{"formula": "alpha-aluminum oxide", "case": "Ga_Al-Zn_Al complex, charge +1, spin 1, about C1 symmetry, nucleus: O with 2 Al at 1.85 to 1.94 Å, 1 Zn at 1.92 Å and 1 Ga at 2.08 Å, 2.86 Å from the atom with the most spin", "xc": "r2SCAN on HSE06 geometries", "remark": "HSE06, which gave the structure, may spread the hole too far; in a test radical the isotropic part was over 25% off the all-electron value", "a_iso(¹⁷O) [MHz]": -14.5, "anisotropic part b of the ¹⁷O hyperfine interaction (A∥ = a_iso + 2b) [MHz]": -15.4}
{"formula": "ferroelectric orthorhombic hafnia", "case": "C_O-H_i complex, charge 0, spin 1/2, on the O site with 3 Hf at a mean 2.10 Å, about C1 symmetry, nucleus: O with 3 Hf at 2.03 to 2.18 Å, 2.78 Å from the atom with the most spin", "xc": "DD-PBE0 on HSE06 geometries", "remark": "this charge is never the stable one; the electron may be partly the host's own", "a_iso(¹⁷O) [MHz]": -11.0, "anisotropic part b of the ¹⁷O hyperfine interaction (A∥ = a_iso + 2b) [MHz]": -6.21, "¹⁷O quadrupole coupling constant [MHz]": 1.52, "atomic spin population (Voronoi partitioning) [electrons]": 0.040}
{"formula": "monoclinic zirconium dioxide", "case": "Pt_Zr, charge -3, spin 1/2, about C1 symmetry, nucleus: O with 3 Zr at 2.03 to 2.25 Å, 5.02 Å from the atom with the most spin", "xc": "DFT-HSE06", "remark": "this charge is never the stable one", "a_iso(¹⁷O) [MHz]": -2.21, "anisotropic part b of the ¹⁷O hyperfine interaction (A∥ = a_iso + 2b) [MHz]": -0.91, "¹⁷O quadrupole coupling constant [MHz]": -0.81, "quadrupolar asymmetry parameter η_Q": 0.77, "atomic spin population (Voronoi partitioning) [electrons]": 0.006, "p contribution to the site's PAW-sphere spin magnetisation [electrons]": 0.004}
{"formula": "zinc(II) oxide (ZnO)", "case": "Ag_Zn-Mg_Zn complex, charge +1, spin 1, about C1 symmetry, nucleus: O with 1 Mg at 1.93 Å, 2 Zn at 1.98 to 2.00 Å and 1 Ag at 2.09 Å, 2.09 Å from the atom with the most spin", "xc": "DFT-HSE06", "a_iso(¹⁷O) [MHz]": -9.61, "anisotropic part b of the ¹⁷O hyperfine interaction (A∥ = a_iso + 2b) [MHz]": -11.8, "atomic spin population (Voronoi partitioning) [electrons]": 0.174, "s-orbital spin population in the atom's PAW sphere [electrons]": 0.004, "p contribution to the site's PAW-sphere spin magnetisation [electrons]": 0.153}
{"formula": "magnesia (MgO)", "case": "Sc_Mg-Ti_Mg complex, charge 0, spin 3/2, about C2v symmetry, nucleus: O with 4 Mg at 2.01 to 2.14 Å, 1 Sc at 2.12 Å and 1 Ti at 2.17 Å, 2.17 Å from the atom with the most spin, mean of 2 alike", "xc": "PBEsol on HSE06 geometries", "a_iso(¹⁷O) [MHz]": 2.18, "anisotropic part b of the ¹⁷O hyperfine interaction (A∥ = a_iso + 2b) [MHz]": 1.50, "¹⁷O quadrupole coupling constant [MHz]": 0.60, "atomic spin population (Voronoi partitioning) [electrons]": 0.088}
{"formula": "β-gallium(III) oxide", "case": "Fe_Ga-Hf_Ga complex, charge +1, spin 5/2, on the Ga site with 6 O at a mean 2.00 Å and the Ga site with 6 O at a mean 2.00 Å, about C1 symmetry, nucleus: O with 3 Ga at 1.87 to 2.09 Å and 1 Fe at 2.05 Å, 2.05 Å from the atom with the most spin", "xc": "DD-PBE0 on HSE06 geometries", "a_iso(¹⁷O) [MHz]": -10.6, "anisotropic part b of the ¹⁷O hyperfine interaction (A∥ = a_iso + 2b) [MHz]": -2.89, "¹⁷O quadrupole coupling constant [MHz]": -2.54, "atomic spin population (Voronoi partitioning) [electrons]": 0.089}
{"formula": "cubic Y2O3", "sg": "Ia-3", "case": "Ca on Y's site next to a vacancy of O, charge 0, spin 1/2, on the Y site with 6 O at a mean 2.28 Å, about C1 symmetry, nucleus: O with 4 Y at 2.22 to 2.36 Å, 2.22 Å from the atom with the most spin", "xc": "PBEsol on HSE06 geometries", "a_iso(¹⁷O) [MHz]": -11.2, "anisotropic part b of the ¹⁷O hyperfine interaction (A∥ = a_iso + 2b) [MHz]": -2.68, "¹⁷O quadrupole coupling constant [MHz]": 0.80, "atomic spin population (Voronoi partitioning) [electrons]": 0.048}
{"formula": "tetragonal STO", "case": "Ir_Ti, charge +2, spin 3/2, about C1 symmetry, nucleus: O with 1 Ir at 1.91 Å, 1 Ti at 2.08 Å and 2 Sr at 2.68 to 2.77 Å, 1.91 Å from the atom with the most spin, mean of 2 alike", "xc": "PBEsol on HSE06 geometries", "remark": "some of the distortion may be the host's own", "a_iso(¹⁷O) [MHz]": -1.48, "anisotropic part b of the ¹⁷O hyperfine interaction (A∥ = a_iso + 2b) [MHz]": 4.90, "¹⁷O quadrupole coupling constant [MHz]": -4.55, "atomic spin population (Voronoi partitioning) [electrons]": 0.197}